Crystal, Space group, Case, Theory, Remark, Result
NaAgTa2N4, P1, at 8 GPa, PBEsol, -, V/N 14 A^3/atom
B3AlSb3As, Pmm2, -, PBEsol, -, bulk modulus B0 93 GPa
RuPtCuAl6, P4mm, -, HSE06, doubtful: it includes the strain energy of another functional's geometry, heat of formation -0.5 eV atom⁻¹
Mn2S3, "R-3c, #167", -, PBEsol+DMFT, -, maximum long-time d-shell magnetic moment in the paramagnetic phase 3.153 Bohr magnetons; maximum instantaneous local moment of a d shell 3.447 Bohr magnetons
MnRu3Ga4, "P4/mmm, #123", -, PET-OMat-S (machine-learned potential), without LO-TO splitting, ω_max(Γ) 219 cm⁻¹
ScCuS2, "R-3m, #166", -, mBEEF, -, average electron effective mass 0.85 m₀
Ni6In2Sn4BiSb, P1, -, r2SCAN, -, density of states N(E) averaged over approximately EF ± 0.4 eV 0.437 states/eV per atom
Zr3Sn2S3Se7, "P3m1, #156", -, rev-vdW-DF2, -, heat of formation -1.1 eV atom⁻¹